Within r²SCAN, In5AlAs3PSb2 (space group Pm) is found to have an excess enthalpy over a mechanical mixture of Pm In5AlP4Sb2 and Pm In5AlAs4Sb2 of 0.934 meV atom⁻¹.